Computed values

## a-Sn-Zn-O with an Sn:Zn atomic ratio of 1:1
HISS results
remark: a learned potential made the glass; not checked against measurements; larger cells give narrower gaps
calculated gap measured between the tail states: 3.26 eV

## amorphous In-Hf-Zn oxide (In:Hf:Zn = 3:1:2)
HISS results
remark: a learned potential made the glass; not checked against measurements; larger cells give narrower gaps
calculated gap measured between the tail states: 3.39 eV

## amorphous InGaZnO4
TASK results
remark: a learned potential made the glass; this method's gaps are too narrow, to judge by measurements; larger cells give narrower gaps
calculated gap measured between the tail states: 2.33 eV

## amorphous In-Al-Zn oxide (In:Al:Zn = 1:1:1)
DD-PBE0 results
remark: a learned potential made the glass; not checked against measurements; larger cells give narrower gaps
calculated gap measured between the tail states: 4.04 eV

## amorphous Ta2O5
PBEsol on r2SCAN+rVV10 cells results
remark: a learned potential made the glass
calculated gap including Urbach-type tail states: 3.27 eV

## amorphous HfSiO4
HSE06 on r2SCAN+rVV10 cells results
remark: a learned potential made the glass
calculated gap including Urbach-type tail states: 5.96 eV

## a-In-Sn-O with an In:Sn atomic ratio of 5:1
DD-RSH-CAM (Thomas-Fermi range) results
remark: a learned potential made the glass; not checked against measurements; this method's gaps are too wide, to judge by measurements on In-Ga-Zn oxides; larger cells give narrower gaps
calculated gap measured between the tail states: 3.22 eV

## amorphous La2Si2O7
HSE06 on r2SCAN+rVV10 cells results
remark: a learned potential made the glass
calculated gap including Urbach-type tail states: 6.01 eV